{"formula": "PtCu2NiSi4", "sg": "Pm", "xc": "PET-OMat-S (machine-learned potential)", "remark": "without LO-TO splitting", "highest zone-center phonon frequency [cm-1]": 372}